body-centered cubic molybdenum (P = 5 GPa) was studied in DFT (PBEsol), where its lattice constant a equals 3.112 Å, its density equals 10.58 g/cm³, its mean distance to the nearest neighbour equals 2.695 Å, its shortest distance from Mo to its first shell of neighbours equals 2.695 Å, its longest distance from Mo to its first shell of neighbours equals 2.695 Å and its change in volume equals -1.698 %. Experiment gives Mo (bc cubic, Im-3m) at ambient pressure a density of 10.2 g/cm³ (293 K). Experiment gives Mo (bcc, Im-3m) at ambient pressure a = 3.15 Å (298 K).